Computed values

With LDA, we obtain for RuPtIr₂Co₂ (Pm) (2 + 2 superlattice) a mean distance from Ru to its 12 nearest neighbours of 2.620 Å and a mean distance from Pt to its 12 nearest neighbours of 2.671 Å. With revPBE, we obtain for a freestanding sheet of MoSeTe (two layers, turned 180°, Te over Mo) (remark: doubtful) an electron affinity of 4.69 eV. With PET-OMat-S (machine-learned potential), we obtain for TaNbC (P3m1) a volume of 14.1 Å³/atom. Calculations on a sheet of SnSb2Te4 (two layers, parallel, Te over Sb) with LDA yield an ionization potential of 5.08 eV. With SCAN, we obtain for TiWV₂O₈ (P2) (2 + 2 superlattice) a magnetic moment of 0.33 μB/atom. With PBE, we obtain for Ba₂CuO₂Te (P4/mmm) a volume of 22.9 Å³/atom. Calculations on a freestanding sheet of Bi₂Te₃ (two layers, parallel, Te over a deeper Te) with PBE+D3(BJ) yield an ionization potential of 4.96 eV. Calculations on AlInGa₄P₆ (P3m1) (2 + 2 superlattice) with PBE0@PBE yield a calculated band gap of 2.47 eV.